CsKS (space group P4/nmm) was studied in PET-MAD-S 1.6+D3(BJ) (machine-learned potential), where its lowest zone-center optical phonon frequency (negative if imaginary) equals 48.10 cm⁻¹.

Within CHGNet 0.3.0 (machine-learned potential), O$_6$Si$_2$V (space group C2/c) is found to have a lowest zone-center optical phonon frequency (negative if imaginary) of 93.67 cm⁻¹.

Within PET-OMat-S (machine-learned potential), Mg5Au3 (space group I4/mcm) is found to have a lowest zone-center optical phonon frequency (negative if imaginary) of 28.77 cm⁻¹.

Within EAM (force field), Ag$_2$Pd$_7$ (space group P$\bar{3}$1m) is found to have a lowest zone-center optical phonon frequency (negative if imaginary) of 68.47 cm⁻¹.

Hf2TaGe2 (space group P4/mbm) was studied in DFT (PBEsol), where its lowest zone-center optical phonon frequency (negative if imaginary) equals 86.11 cm⁻¹.

Within PET-MAD-S 1.6 (machine-learned potential), MgRhZr (space group Pnma) is found to have a lowest zone-center optical phonon frequency (negative if imaginary) of 71.14 cm⁻¹.

Mo$_3$Nb$_4$W$_2$ (space group P$\bar{3}$m1) was studied in DFT (PBEsol), where its lowest zone-center optical phonon frequency (negative if imaginary) equals 113.4 cm⁻¹.

Within MACE-MPA-0 (machine-learned potential), CaSbO4 (space group P-1) is found to have a lowest zone-center optical phonon frequency (negative if imaginary) of 115.3 cm⁻¹.

ScInTe2 (space group R-3m) was studied in DFT (PBEsol), where its lowest zone-center optical phonon frequency (negative if imaginary) equals 59.98 cm⁻¹.

Within DFT (PBEsol), FrTlCl3 (space group Fm-3m) is found to have a lowest zone-center optical phonon frequency (negative if imaginary) of -26.21 cm⁻¹.

Within DFT (PBEsol), Mo$_4$TaW$_5$ (space group P4/mmm) is found to have a lowest zone-center optical phonon frequency (negative if imaginary) of 57.76 cm⁻¹.

Mo$_2$TaTi (space group Cmcm) was studied in DFT (PBEsol), where its lowest zone-center optical phonon frequency (negative if imaginary) equals 127.4 cm⁻¹.

CLa$_6$Sb$_2$ (space group Fm$\bar{3}$m) was studied in MACE-MPA-0 (machine-learned potential), where its lowest zone-center optical phonon frequency (negative if imaginary) equals 47.61 cm⁻¹.

Fr$_2$I$_5$Tl$_3$ (space group C2/m) was studied in DFT (PBEsol), where its lowest zone-center optical phonon frequency (negative if imaginary) equals 17.12 cm⁻¹.

Within DFT (PBEsol), CrN$_2$TiW$_2$ (space group P4mm) is found to have a lowest zone-center optical phonon frequency (negative if imaginary) of 115.2 cm⁻¹.

Ag2In3Bi (space group Fmm2) was studied in DFT (PBEsol), where its lowest zone-center optical phonon frequency (negative if imaginary) equals 47.16 cm⁻¹.

Ge$_4$Hf$_2$Mo$_3$ (space group P2$_1$/c) was studied in PET-OMAD-S (machine-learned potential), where its lowest zone-center optical phonon frequency (negative if imaginary) equals 61.85 cm⁻¹.

Al$_5$Fe$_2$Ti (space group I4/mmm) was studied in EAM (force field), where its lowest zone-center optical phonon frequency (negative if imaginary) equals 115.1 cm⁻¹.

Zr3MnAl3Si2 (space group P-62m) was studied in DFT (PBEsol), where its lowest zone-center optical phonon frequency (negative if imaginary) equals 136.3 cm⁻¹.

Zr2Ta2WC5 (space group C2/m) was studied in DFT (PBEsol), where its lowest zone-center optical phonon frequency (negative if imaginary) equals 43.22 cm⁻¹.

As$_6$CoPd (space group C2/m) was studied in MACE-MPA-0 (machine-learned potential), where its lowest zone-center optical phonon frequency (negative if imaginary) equals 89.87 cm⁻¹.

Within rVV10, MnPtSe4 (space group C2/m) (remark: not the ground state) is found to have a lowest zone-center optical phonon frequency (negative if imaginary) of 72.01 cm⁻¹.

Within PET-OMat-S+D3(BJ) (machine-learned potential), ordered HfS$_{0.5}$Se$_{1.5}$ (space group P2/m) is found to have a lowest zone-center optical phonon frequency (negative if imaginary) of 41.40 cm⁻¹.

ordered Hg$_{0.8}$Zn$_{0.2}$S (space group I$\bar{4}$m2) was studied in SevenNet-0+D3(BJ) (machine-learned potential), where its lowest zone-center optical phonon frequency (negative if imaginary) equals 16.82 cm⁻¹.

Within MACE-MPA-0 (machine-learned potential), Ge$_2$Ni$_3$Zr (space group P6$_3$/mmc) is found to have a lowest zone-center optical phonon frequency (negative if imaginary) of 62.33 cm⁻¹.

MgAg8In2 (space group C2/m) was studied in PET-OMat-S (machine-learned potential), where its lowest zone-center optical phonon frequency (negative if imaginary) equals 56.12 cm⁻¹.

Within SevenNet-0 (machine-learned potential), HgMgTlY (space group F$\bar{4}$3m) is found to have a lowest zone-center optical phonon frequency (negative if imaginary) of 59.18 cm⁻¹.

Within SevenNet-0 (machine-learned potential), BaGaPd$_2$ (space group R$\bar{3}$m) is found to have a lowest zone-center optical phonon frequency (negative if imaginary) of 58.73 cm⁻¹.

Within DFT (PBEsol), Pd2AuCu2 (space group C2/m) is found to have a lowest zone-center optical phonon frequency (negative if imaginary) of 108.5 cm⁻¹.

Within EAM (force field), Al$_2$CuNi$_2$ (space group P3m1) is found to have a lowest zone-center optical phonon frequency (negative if imaginary) of 49.93 cm⁻¹.

BaInPt$_2$ (space group P6$_3$/mmc) was studied in MACE-MPA-0 (machine-learned potential), where its lowest zone-center optical phonon frequency (negative if imaginary) equals 27.51 cm⁻¹.

FeMn$_4$Ta$_5$ (space group P4/mmm) was studied in PET-OMat-S (machine-learned potential), where its lowest zone-center optical phonon frequency (negative if imaginary) equals 51.99 cm⁻¹.